First-principles data

Q: What does ωB97M-V/SMD//B3LYP-D4 give for the aqueous reaction CH3C(O)OOH + Si(OH)(PH2)(SiH3)2 → CH3COOH + Si(OH)(PH2)(SiH3)(OSiH3) (undissociated molecules at 1 mol/L in pure water, no explicit solvent) (remark: checked against only a few measurements)?
A: The Gibbs energy of reaction at 25 °C is -528.7 kJ/mol and the electronic energy of reaction is -535.6 kJ/mol.

Q: What does ωB97M-V/C-PCM//B3LYP-D4 give for the aqueous reaction H2O + Ga(OH)2(AsH2)(H2O) → AsH3 + Ga(OH)3(H2O) (undissociated molecules at 1 mol/L in pure water, no explicit solvent) (remark: checked against only a few measurements)?
A: The Gibbs energy of reaction at 25 °C is -4.3 kJ/mol.

Q: What does ωB97M-V/SMD//B3LYP-D4 give for the aqueous-phase reaction between HF and Si(OH)<sub>3</sub>(AsH<sub>2</sub>) forming SiF(OH)<sub>3</sub> and AsH<sub>3</sub> (undissociated species, c = 1 mol/L, pure H2O as implicit solvent only) (remark: checked against only a few measurements; the continuum hydrates HF too weakly)?
A: The Gibbs energy of reaction at 25 °C is -126.4 kJ/mol and the electronic energy of reaction is -117.8 kJ/mol.

Task: estimate the r²SCAN-D4/SMD//B3LYP-D4 result for the aqueous-phase reaction between HF and Si(OH)<sub>4</sub> forming H<sub>2</sub>O and SiF(OH)<sub>3</sub> (undissociated species, c = 1 mol/L, pure H2O as implicit solvent only) (remark: checked against only a few measurements; the continuum hydrates HF too weakly).
Answer: Gibbs energy of reaction at 25 °C -36.2 kJ/mol

Q: What does ωB97M-V/C-PCM//B3LYP-D4 give for the aqueous-phase reaction between HCl and Si(OH)<sub>3</sub>(SiH<sub>3</sub>) forming SiCl(OH)<sub>3</sub> and SiH<sub>4</sub> (undissociated species, c = 1 mol/L, pure H2O as implicit solvent only) (remark: checked against only a few measurements)?
A: The Gibbs energy of reaction at 25 °C is -118.4 kJ/mol.

Q: What does PBE0-D3(BJ)/SMD//B3LYP-D4 give for the aqueous reaction HCl + Si(NH2)4 → NH3 + SiCl(NH2)3 (undissociated molecules at 1 mol/L in pure water, no explicit solvent) (remark: checked against only a few measurements)?
A: The Gibbs energy of reaction at 25 °C is -59.8 kJ/mol.

Task: estimate the PBE0-D3(BJ)/SMD//B3LYP-D4 result for the aqueous reaction H3PO4 + Zn(OH)(OIn(OH)2(H2O))(H2O)2 → P(O)(OH)2(OIn(OH)2(H2O)) + Zn(OH)2(H2O)2 (undissociated species, c = 1 mol/L, pure H2O as implicit solvent only) (remark: checked against only a few measurements).
Answer: Gibbs energy of reaction at 25 °C 18.5 kJ/mol

Q: What does ωB97M-V/SMD//B3LYP-D4 give for the aqueous-phase reaction between Si(NH<sub>2</sub>)<sub>4</sub> and H<sub>2</sub>O<sub>2</sub> forming NH<sub>3</sub> and Si(NH<sub>2</sub>)<sub>3</sub>(OOH) (undissociated species, c = 1 mol/L, pure H2O as implicit solvent only) (remark: checked against only a few measurements)?
A: The Gibbs energy of reaction at 25 °C is -37.3 kJ/mol and the electronic energy of reaction is -34.8 kJ/mol.

Q: What does PBE0-D3(BJ)/SMD//B3LYP-D4 give for the aqueous-phase reaction between NH<sub>3</sub> and SiH<sub>2</sub>(SiH<sub>3</sub>)<sub>2</sub> forming SiH<sub>2</sub>(NH<sub>2</sub>)(SiH<sub>3</sub>) and SiH<sub>4</sub> (undissociated species, c = 1 mol/L, pure H2O as implicit solvent only) (remark: checked against only a few measurements)?
A: The Gibbs energy of reaction at 25 °C is -15.9 kJ/mol.

Q: What does ωB97M-V/C-PCM//B3LYP-D4 give for the aqueous-phase reaction between CH<sub>3</sub>C(O)OOH and GeH<sub>4</sub> forming CH<sub>3</sub>COOH and GeH<sub>3</sub>(OH) (undissociated species, c = 1 mol/L, pure H2O as implicit solvent only) (remark: checked against only a few measurements)?
A: The Gibbs energy of reaction at 25 °C is -349.6 kJ/mol.

Task: estimate the ωB97M-V/C-PCM//B3LYP-D4 result for the aqueous-phase reaction between SiF<sub>3</sub>(SiH<sub>3</sub>) and H<sub>2</sub>O forming SiF<sub>3</sub>(OH) and SiH<sub>4</sub> (undissociated species, c = 1 mol/L, pure H2O as implicit solvent only) (remark: checked against only a few measurements).
Answer: Gibbs energy of reaction at 25 °C -124.4 kJ/mol

Task: estimate the ωB97M-V/C-PCM//B3LYP-D4 result for the aqueous reaction H2O + H16Si10 (SMILES [SiH2]1[SiH]2[SiH2][SiH]3[SiH2][SiH]1[SiH2][SiH]([SiH2]2)[SiH2]3) → H16OSi10 (SMILES O[Si]12[SiH2][SiH]3[SiH2][SiH]([SiH2][SiH]([SiH2]3)[SiH2]1)[SiH2]2) + H2 (undissociated molecules at 1 mol/L in pure water, no explicit solvent) (remark: checked against only a few measurements).
Answer: Gibbs energy of reaction at 25 °C -44.7 kJ/mol

Task: estimate the LC-ωPBE-D3(BJ)/SMD//B3LYP-D4 result for the aqueous-phase reaction between Si(OH)<sub>2</sub>(CH<sub>3</sub>)(OSiH<sub>3</sub>) and H<sub>2</sub>O<sub>2</sub> forming Si(OH)<sub>2</sub>(CH<sub>3</sub>)(OOH) and SiH<sub>3</sub>(OH) (undissociated species, c = 1 mol/L, pure H2O as implicit solvent only) (remark: checked against only a few measurements).
Answer: Gibbs energy of reaction at 25 °C 29.5 kJ/mol

Task: estimate the LC-ωPBE-D3(BJ)/SMD//B3LYP-D4 result for the aqueous reaction HF + [Si(OH)3(OAl(OH)3)]⁻ → Si(OH)4 + [AlF(OH)3]⁻ (undissociated molecules at 1 mol/L in pure water, no explicit solvent) (remark: checked against only a few measurements; the continuum hydrates HF too weakly; continuum solvation is poor at so high a charge).
Answer: Gibbs energy of reaction at 25 °C -41.2 kJ/mol

Q: What does r²SCAN-D4/SMD//B3LYP-D4 give for the aqueous-phase reaction between Si(CH<sub>3</sub>)(OSiH<sub>3</sub>)<sub>3</sub> and H<sub>2</sub>O<sub>2</sub> forming Si(OCH<sub>3</sub>)(OSiH<sub>3</sub>)<sub>3</sub> and H<sub>2</sub>O (undissociated species, c = 1 mol/L, pure H2O as implicit solvent only) (remark: checked against only a few measurements)?
A: The Gibbs energy of reaction at 25 °C is -318.9 kJ/mol.

Q: What does r²SCAN-D4/SMD//B3LYP-D4 give for the aqueous-phase reaction between H<sub>2</sub>O<sub>2</sub> and SnH<sub>3</sub>(SiH<sub>3</sub>) forming H<sub>2</sub>O and SnH<sub>3</sub>(OSiH<sub>3</sub>) (undissociated species, c = 1 mol/L, pure H2O as implicit solvent only) (remark: checked against only a few measurements)?
A: The Gibbs energy of reaction at 25 °C is -412.9 kJ/mol.

Task: estimate the ωB97M-V/SMD//B3LYP-D4 result for the aqueous-phase reaction between HF and SiH(OH)<sub>2</sub>(SiH<sub>3</sub>) forming SiHF(OH)<sub>2</sub> and SiH<sub>4</sub> (undissociated species, c = 1 mol/L, pure H2O as implicit solvent only) (remark: checked against only a few measurements; the continuum hydrates HF too weakly).
Answer: Gibbs energy of reaction at 25 °C -168.2 kJ/mol and electronic energy of reaction -161.4 kJ/mol

Task: estimate the ωB97M-V/C-PCM//B3LYP-D4 result for the aqueous reaction CH3C(O)OOH + H16Si10 (SMILES [SiH2]1[SiH]2[SiH2][SiH]3[SiH2][SiH]1[SiH2][SiH]([SiH2]2)[SiH2]3) → CH3COOH + H16OSi10 (SMILES O[Si]12[SiH2][SiH]3[SiH2][SiH]([SiH2][SiH]([SiH2]3)[SiH2]1)[SiH2]2) (undissociated molecules at 1 mol/L in pure water, no explicit solvent) (remark: checked against only a few measurements).
Answer: Gibbs energy of reaction at 25 °C -393.7 kJ/mol

Q: What does PBE0-D3(BJ)/SMD//B3LYP-D4 give for the aqueous reaction H2O + Si(GeH3)(OSiH3)3 → Si(OH)(OSiH3)3 + GeH4 (undissociated molecules at 1 mol/L in pure water, no explicit solvent) (remark: checked against only a few measurements)?
A: The Gibbs energy of reaction at 25 °C is -95.1 kJ/mol.

Q: What does DLPNO-CCSD(T)/CBS//B3LYP-D4 plus ωB97M-V/SMD solvation give for the aqueous-phase reaction between SiH(OH)(CH<sub>3</sub>)(SiH<sub>3</sub>) and H<sub>2</sub>O forming Si(OH)<sub>2</sub>(CH<sub>3</sub>)(SiH<sub>3</sub>) and H<sub>2</sub> (undissociated species, c = 1 mol/L, pure H2O as implicit solvent only) (remark: checked against only a few measurements)?
A: The Gibbs energy of reaction at 25 °C is -82.0 kJ/mol.

Task: estimate the ωB97M-V/C-PCM//B3LYP-D4 result for the aqueous-phase reaction between H<sub>2</sub>O and GeH(OH)(SiH<sub>3</sub>)<sub>2</sub> forming H<sub>2</sub> and Ge(OH)<sub>2</sub>(SiH<sub>3</sub>)<sub>2</sub> (undissociated species, c = 1 mol/L, pure H2O as implicit solvent only) (remark: checked against only a few measurements).
Answer: Gibbs energy of reaction at 25 °C -20.6 kJ/mol

Q: What does PBE0-D3(BJ)/SMD//B3LYP-D4 give for the aqueous-phase reaction of Sc(OH)<sub>2</sub>(OScF<sub>2</sub>(H<sub>2</sub>O))(H<sub>2</sub>O) with HF to give ScF<sub>3</sub>(H<sub>2</sub>O) and Sc(OH)<sub>3</sub>(H<sub>2</sub>O) (undissociated species, c = 1 mol/L, pure H2O as implicit solvent only) (remark: checked against only a few measurements; the continuum hydrates HF too weakly)?
A: The Gibbs energy of reaction at 25 °C is -23.0 kJ/mol.

Task: estimate the r²SCAN-D4/SMD//B3LYP-D4 result for the aqueous reaction H2O + GeH2F(GeH3) → H2 + GeHF(OH)(GeH3) (undissociated molecules at 1 mol/L in pure water, no explicit solvent) (remark: checked against only a few measurements).
Answer: Gibbs energy of reaction at 25 °C -24.6 kJ/mol

Q: What does ωB97M-V/SMD//B3LYP-D4 give for the aqueous reaction between H<sub>2</sub>O and the [GeF<sub>5</sub>]⁻ anion yielding HF and [GeF<sub>4</sub>(OH)]⁻ (undissociated species, c = 1 mol/L, pure H2O as implicit solvent only) (remark: checked against only a few measurements; the continuum hydrates HF too weakly)?
A: The Gibbs energy of reaction at 25 °C is 22.4 kJ/mol and the electronic energy of reaction is 29.1 kJ/mol.